DFT results

With HSEsol, we obtain for In2BiLaO6 (P-3m1, no. 164) a computed energy band gap of 2.5 eV.
Calculations on SnSiO4 (Pc, no. 7) (+3% uniaxial strain along [010]) with HSE06@PBE yield a computed energy band gap of 4.9 eV.
With GGA-PBE, we obtain for Y2Au2MgSn (P3m1) a computed energy band gap of 0.0 eV.
Calculations on AlCuCaSb2 (P3m1, no. 156) (+1.5% biaxial strain in the (0001) plane) with GGA-PBE yield a computed energy band gap of 0.0 eV.
With vdW-DF-cx, we obtain for KLaRu2O6 (P4/mmm) a computed energy band gap of 0.0 eV.
Calculations on Nb2TiHfC2N2 (P3m1, no. 156) (-1% uniaxial strain along [11-20]) with MS2 yield a computed energy band gap of 0.0 eV.
Calculations on TaLaBa2O6 (R-3, no. 148) with GGA-PBEsol yield a computed energy band gap of 3.7 eV.
With SCAN, we obtain for cubic potassium niobate (+2.25% shear strain between [001] and [110]) a computed energy band gap of 2.0 eV.
With HSE06@PBE, we obtain for I-AuBr (I41/amd) (+2% biaxial strain in the (110) plane, other dimensions held) a computed energy band gap of 2.6 eV.
Calculations on InAlPAs (Pmm2) (+5.4% shear strain between [100] and [010]) with r2SCAN0 yield a computed energy band gap of 2.4 eV.
Calculations on tetragonal BiOCl (P4/nmm) (at 2 GPa) with PBE+D3(BJ) yield a computed energy band gap of 2.7 eV. As measured, BiOCl (P4/nmm) at ambient pressure has a band gap of 3.19 eV.
Calculations on GaP (gallium phosphide) (-1% biaxial strain in the (110) plane) with PBEsol0 yield a computed energy band gap of 2.7 eV. Experimentally, unstrained GaP (F-43m) has a band gap of 2.24 eV (300 K).
Calculations on Sc5InN6 (P2/m) with WC yield a computed energy band gap of 0.5 eV.
Calculations on Sn3TiS8 (R-3m, no. 166) with WC yield a computed energy band gap of 0.4 eV.
Calculations on Pb2SnTiO6 (P4mm) (-3% uniaxial strain along [100], other dimensions held) with DFT-LDA yield a computed energy band gap of 2.2 eV.
With GW (G0W0 from PBE), we obtain for β-zinc pyrovanadate (-3.6% uniaxial strain along [100]) a computed energy band gap of 3.5 eV.